DFT results

Calculations on chalcopyrite ZnSiAs2 in I-42d, #122 (elements: As and Zn) with r²SCAN yield a lowest As–Zn antisite pair formation energy of 3.33 eV.